| crystal | case | method | result |
|---|---|---|---|
| the first transition state in the aqueous cleavage of the Si-N bond of Si(OH)3-NH2 (a cluster model of silicon nitride) by HF | 1 further explicit water, etchant at 1 mol/L, associative path; at this point: Si-F forms | B3LYP-D4/C-PCM | silicon–nitrogen separation along the bond to the leaving group 1.829 Å; absolute value of the imaginary frequency 104 cm^-1; internuclear distance of the nascent Si–F bond 2.762 Å; ∠(forming bond, bond to LG) 166 deg |
| fourth transition state in the aqueous cleavage of the Si-N bond of SiF2-NH in the ring SiF2NH(SiH2NH) (a cluster model of silicon nitride) by H3PO4 | 3 further explicit waters, etchant at 1 mol/L, associative path; at this point: Si-O forms | B3LYP-D4/C-PCM | silicon–nitrogen separation along the bond to the leaving group 2.019 Å; absolute value of the imaginary frequency 79 cm^-1; internuclear distance of the nascent Si–O bond 2.812 Å; ∠(forming bond, bond to LG) 68 deg |
| transition state 2 of the Si(OH)₃-NHSiH₃ + OH⁻ reaction in water (Si-N cleavage, silicon nitride cluster model) | 1 further explicit water, etchant at 1 mol/L, associative path; at this point: H transfer | B3LYP-D4/C-PCM | silicon–nitrogen separation along the bond to the leaving group 1.956 Å; absolute value of the imaginary frequency 918 cm^-1 |
| sixth transition state in the aqueous cleavage of the Si-N bond of Si(NH2)F2-NHSiH3 (a cluster model of silicon nitride) by water (helped by NH3) | 3 further explicit waters, etchant at 1 mol/L, associative path; at this point: Si-N breaks | B3LYP-D4/C-PCM | silicon–nitrogen separation along the bond to the leaving group 2.640 Å; absolute value of the imaginary frequency 103 cm^-1 |
| sixth transition state in the aqueous cleavage of the Si-N bond of Si(CH3)(NH2)2-NHSiH3 (a cluster model of SiCN) by HF2⁻ with NH4⁺ | 3 further explicit waters, etchant at 1 mol/L, its parts already together, associative path; at this point: Si-N breaks | B3LYP-D4/C-PCM | silicon–nitrogen separation along the bond to the leaving group 2.542 Å; absolute value of the imaginary frequency 102 cm^-1 |
| second intermediate in the aqueous cleavage of the Si-N bond of Si(NHSiH3)F2-NHSiH3 (a cluster model of silicon nitride) by HF with HCl | 3 further explicit waters, etchant at 1 mol/L, its parts already together, associative path; at this point: adduct | B3LYP-D4/C-PCM | silicon–nitrogen separation along the bond to the leaving group 1.702 Å |
| second saddle point for aqueous scission of the Si-N bond in Si(NHSiH₃)(OH)₂-NHSiH₃ by HF in the presence of HCl (silicon nitride cluster model) | 3 further explicit waters, etchant at 1 mol/L, its parts already together, associative path; at this point: Si-N breaks | B3LYP-D4/C-PCM | silicon–nitrogen separation along the bond to the leaving group 2.640 Å; absolute value of the imaginary frequency 122 cm^-1 |
| the first intermediate in the aqueous cleavage of the Si-N bond of Si(OH)F2-NHSiH3 (a cluster model of silicon nitride) by HF2⁻ with NH4⁺ | 3 further explicit waters, etchant at 1 mol/L, its parts already together, associative path; at this point: adduct | B3LYP-D4/C-PCM | silicon–nitrogen separation along the bond to the leaving group 1.747 Å |
| second intermediate in the aqueous cleavage of the Si-N bond of SiF3-N(SiH3)2 (a cluster model of silicon nitride) by acetic acid | 3 further explicit waters, etchant at 1 mol/L, associative path; at this point: adduct | B3LYP-D4/C-PCM | silicon–nitrogen separation along the bond to the leaving group 1.739 Å; d(Si–O) of the new bond 1.684 Å; angle θ between the newly formed bond and the bond to the leaving group (LG) 124 deg |
| the third intermediate in the aqueous cleavage of the Si-N bond of SiF2-NH in the ring SiF2NH(SiH2NH)3 (a cluster model of silicon nitride) by OH⁻ | 3 further explicit waters, etchant at 1 mol/L, associative path; at this point: adduct | B3LYP-D4/C-PCM | silicon–nitrogen separation along the bond to the leaving group 1.847 Å; d(Si–O) of the new bond 1.663 Å; angle θ between the newly formed bond and the bond to the leaving group (LG) 113 deg |
| the first transition state in the aqueous cleavage of the Si-N bond of Si(OH)F2-NHSiH3 (a cluster model of silicon nitride) by HF with HCl | 3 further explicit waters, etchant at 1 mol/L, its parts already together, associative path; at this point: Si-F forms and H transfer | B3LYP-D4/C-PCM | silicon–nitrogen separation along the bond to the leaving group 1.791 Å; absolute value of the imaginary frequency 230 cm^-1; internuclear distance of the nascent Si–F bond 2.281 Å; ∠(forming bond, bond to LG) 80 deg |
| fourth transition state in the aqueous cleavage of the Si-N bond of Si(OSiH3)3-NHSiH3 (a cluster model of silicon oxynitride) by water (helped by NH3) | 3 further explicit waters, etchant at 1 mol/L, associative path; at this point: Si-N breaks | B3LYP-D4/C-PCM | silicon–nitrogen separation along the bond to the leaving group 2.476 Å; absolute value of the imaginary frequency 123 cm^-1 |
| second transition state in the aqueous cleavage of the Si-N bond of Si(OH)3-NHSi(OH)3 (a cluster model of silicon nitride) by two HF | 3 further explicit waters, etchant at 1 mol/L, its parts already together, associative path; at this point: Si-N breaks | B3LYP-D4/C-PCM | silicon–nitrogen separation along the bond to the leaving group 2.308 Å; absolute value of the imaginary frequency 128 cm^-1 |
| the third transition state in the aqueous cleavage of the Si-N bond of SiF3-NHSiH3 (a cluster model of silicon nitride) by acid hydrolysis with H3O⁺ | 2 further explicit waters, etchant at 1 mol/L, associative path; at this point: Si-O forms | B3LYP-D4/C-PCM | silicon–nitrogen separation along the bond to the leaving group 1.887 Å; absolute value of the imaginary frequency 61 cm^-1; internuclear distance of the nascent Si–O bond 3.041 Å; ∠(forming bond, bond to LG) 65 deg |
| fourth transition state in the aqueous cleavage of the Si-N bond of Si(SiH3)2(NH2)-NHSiH3 (a cluster model of silicon-rich nitride) by water (helped by H3PO4) | 3 further explicit waters, etchant at 1 mol/L, associative path; at this point: H transfer | B3LYP-D4/C-PCM | silicon–nitrogen separation along the bond to the leaving group 2.040 Å; absolute value of the imaginary frequency 662 cm^-1 |
| third transition state in the aqueous cleavage of the Si-N bond of Si(OH)2F-NHSiH3 (a cluster model of silicon nitride) by OH⁻ with N(CH3)4⁺ | 3 further explicit waters, etchant at 1 mol/L, its parts already together, associative path; at this point: H transfer | B3LYP-D4/C-PCM | silicon–nitrogen separation along the bond to the leaving group 2.051 Å; absolute value of the imaginary frequency 707 cm^-1 |
| first intermediate in the aqueous cleavage of the Si-N bond of Si(NHSiH3)(NH2)2-NHSiH3 (a cluster model of silicon nitride) by OH⁻ with N(CH3)4⁺ | 3 further explicit waters, etchant at 1 mol/L, its parts already together, associative path; at this point: adduct | B3LYP-D4/C-PCM | silicon–nitrogen separation along the bond to the leaving group 1.765 Å; d(Si–O) of the new bond 1.853 Å; angle θ between the newly formed bond and the bond to the leaving group (LG) 87 deg |
| intermediate on the aqueous pathway for Si–N bond cleavage by H₃PO₄ plus H₃O⁺ in the Si(CH₂SiH₃)(OH)₂–NHSiH₃ cluster representing SiCN | 3 further explicit waters, etchant at 1 mol/L, its parts already together, associative path; at this point: adduct | B3LYP-D4/C-PCM | silicon–nitrogen separation along the bond to the leaving group 2.015 Å |
| first transition state for cleavage of the Si-N bond in the silicon nitride cluster model SiF₃-NHSiH₃ by aqueous OH⁻ | 6 further explicit waters, etchant at 1 mol/L, associative path; at this point: Si-O forms and H transfer | B3LYP-D4/C-PCM | silicon–nitrogen separation along the bond to the leaving group 1.671 Å; absolute value of the imaginary frequency 42 cm^-1; internuclear distance of the nascent Si–O bond 2.987 Å; ∠(forming bond, bond to LG) 72 deg |
| product complex of the gas-phase ligand exchange V(N(CH3)2)4 + SiH2Cl2 → V(N(CH3)2)3Cl + SiH2ClN(CH3)2 | doublet state | ωB97X-D3(BJ) | distance between the Si and N atoms that become bonded in the reaction 1.70 Å; Mayer bond index of the Si-N bond that the reaction creates 1.13 |
| second transition state in the aqueous cleavage of the Si-N bond of Si(NHSiH3)F2-NHSiH3 (a cluster model of silicon nitride) by HO2⁻ (keeping its O-O bond) | 3 further explicit waters, etchant at 1 mol/L, associative path; at this point: H transfer | B3LYP-D4/C-PCM | silicon–nitrogen separation along the bond to the leaving group 1.882 Å; absolute value of the imaginary frequency 963 cm^-1 |
| fifth transition state in the aqueous cleavage of the Si-N bond of Si(NH2)F2-N(SiH3)2 (a cluster model of silicon nitride) by H2F3⁻ | 3 further explicit waters, etchant at 1 mol/L, associative path; at this point: Si-N breaks | B3LYP-D4/C-PCM | silicon–nitrogen separation along the bond to the leaving group 3.162 Å; absolute value of the imaginary frequency 48 cm^-1 |
| fourth intermediate in the aqueous cleavage of the Si-N bond of Si(NH2)F2-N(SiH3)2 (a cluster model of silicon nitride) by F⁻ with NH4⁺ | 3 further explicit waters, etchant at 1 mol/L, its parts already together, associative path; at this point: adduct | B3LYP-D4/C-PCM | silicon–nitrogen separation along the bond to the leaving group 1.962 Å; d(Si–O) of the new bond 1.741 Å; angle θ between the newly formed bond and the bond to the leaving group (LG) 91 deg |
| intermediate 2 for H₃PO₄/H₃O⁺ cleavage of the Si–N bond of Si(NH₂)F₂–NHSiH₃, a cluster model of silicon nitride, in water | 3 further explicit waters, etchant at 1 mol/L, its parts already together, associative path; at this point: adduct | B3LYP-D4/C-PCM | silicon–nitrogen separation along the bond to the leaving group 1.922 Å; d(Si–O) of the new bond 1.650 Å; angle θ between the newly formed bond and the bond to the leaving group (LG) 92 deg |